Simulation summary

* AlB₃N₄ in Imm2, at 0.5 GPa: PBE+D3 volume 10.0 Å³ per atom
* TaAsO in C2/m: GGA-PBEsol mean distance from the As site to its first shell of neighbours 2.623 Å